First-principles data

[r2SCAN+rVV10] pristine surface of amorphous HfO₂, surface Hf atom (bonded to 6 O, and to O of the adsorbate; 2.0 Å below the adsorbate-free surface's top heavy atom) beside reacted acetylacetone (enol) (split into C5H7O2 (on Hf) and H (on O)), coverage 0.84 per nm² (remark: one small patch, and a learned potential made the glass; other products may be lower): shortest Hf–O bond length = 2.00 Å, longest Hf–O bond length = 2.61 Å, Hf(surface)-O(adsorbate) bond distance = 2.15 Å
[r²SCAN] RhSi in Pnma, Co migration by the vacancy mechanism, on Rh's site, paired with a vacancy of Rh, axes b < a < c: Bader atomic charge of cobalt in the transition-state configuration = -0.32 e, local magnetic moment on Co in the transition state = 0.71 Bohr magnetons, relaxation volume ΔV_rel at the transition state = -1.6 Å³, closest Co-Si contact in the saddle-point configuration = 2.29 Å, closest Co-Rh contact in the saddle-point configuration = 2.63 Å
[transition-state theory on RPBE with r2SCAN+rVV10's prefactor] a single Rh adatom at a B step (with a triangular microfacet) of Ir(111) (remark: the same calculation in r2SCAN+rVV10 missed its lab check on barriers; the prefactor is assumed, and may be tenfold off): rate constant k(25 °C) per path for descent of the step by the exchange mechanism = 0.0043 s⁻¹, rate constant k(100 °C) per path for descent of the step by the exchange mechanism = 3.9 s⁻¹, rate constant k(250 °C) per path for descent of the step by the exchange mechanism = 8900 s⁻¹, rate constant k(400 °C) per path for descent of the step by the exchange mechanism = 650000 s⁻¹
[r2SCAN on r2SCAN+rVV10 geometries] bare Cu2O(111), C atom (bonded to 3 F and C; one of 2 alike) of intact adsorbed hexafluoroacetylacetone (enol), coverage 0.81 per nm² (remark: another termination may be more stable; the surface is metastable, as it has a lower form; includes a rearrangement of the slab; at best metastable, as a reacted form is lower; less sure, as electrons probably drifted into a level that the hole pulls down): Bader charge of C with the core hole (hole charge included) = 0.90 e, adsorbate's uptake of Bader electrons in response to core ionisation (overstates the charge transfer) = 0.28
[HSE06] cubic Mg₃CdTe₄ in P4̄3m, cubic, Zn replacing Mg, an ordered alloy: minimum Zn–Te interatomic distance in charge state 0 = 2.68 Å, displacement of Zn from the lattice site in charge state 0 = 0.00 Å
[PW6B95-D3(BJ)//ωB97X-D3(BJ)] gas-phase reaction Ru(cymene)(chd) + CH₃ → Ru(cyclo[C(CH(CH₃)₂)CHCHC(CH₂)CHCH])(chd) + CH₄, chd: 1,3-cyclohexadiene, cymene: p-cymene (remark: the same calculation in ωB97M-V missed its lab check on activation energies): enthalpy of the doublet transition state relative to the separated reactants at 298 K = 31.5 kJ mol⁻¹
[HSE06] monoclinic BiSbTe₃ in P2/m, monoclinic, B interstitial, an ordered alloy: minimum B–Sb interatomic distance in charge state +3 = 2.25 Å, minimum B–Te interatomic distance in charge state +1 = 2.28 Å
[r2SCAN+rVV10 with HSE06 band edges] monoclinic As₂Se₃ in C2/m, monoclinic, Au replacing As, on the 4i site with 3 Se neighbours at a mean 2.47 Å (remark: a lower state may be missing; spin-orbit coupling matters here, and is left out; less sure for a partly filled d or f shell; a charge may not be stable; this method missed its lab check): transition level ε(2+/0) measured from the VBM = 0.23 eV, transition level ε(2+/0) measured down from the CBM = 0.83 eV